Compound, Symmetry, Functional, Result
monoclinic KTi(SO4)2·H2O, P2_1/m, r²SCAN+U, m_h* (∥ b) 5.5 m_0
triclinic C9H9N3O6RbS2V, P-1, r²SCAN+rVV10, bulk/shear modulus ratio 2.99; P-wave velocity V_P 3.45 km/s; shear sound velocity 1.66 km/s; average elastic wave velocity v_m 1.87 km/s; Debye characteristic temperature 245 K; minimum lattice thermal conductivity 0.74 W/(m·K)
tetragonal TaCo3, I4/mmm, r2SCAN meta-GGA, nearest-neighbour Ta–Co distance 2.53 Å; NN Co–Co separation 2.54 Å
rhombohedral NiTi2(PO4)3, R-3c, r²SCAN+U, valence band edge splitting ΔE_v between spin channels 2.77 eV; spin splitting between the conduction band edges 0.67 eV
Cd2ZnSe2S, Cmc21, r²SCAN with spin–orbit coupling, VB split-off energy 0.26 eV; spin splitting ΔE_VB 0.00 meV; spin splitting of the conduction band 0.00 meV
Ba3Sb2, P-3m1, r²SCAN+rVV10, average electron effective mass 0.40 m_0
tetragonal ScZrCu4Al2, P4/mmm, r2SCAN meta-GGA, number of electrons in occupied 3p states per Al atom 2.8; barycentre of the filled part of the Al 3p band referenced to the Fermi energy -3.16 eV
tetragonal Ba2IrGa7, P-4m2, r2SCAN meta-GGA, enthalpy of formation -0.46 eV/atom